Computed values

compound, symmetry, functional, E_form [eV per atom]
Hf1 O8 Si1 Ti2, "Imm2, #44", HSE06, -3.10